| formula | space group | system | method | maximum local spin moment [μB] | relative energy vs. the run started from ferromagnetic order [meV per Fe atom] |
|---|---|---|---|---|---|
| ScBiFe2O6 | R3 | spins alternating (0001) planes | vdW-DF-cx | 3.700 | -204.0 |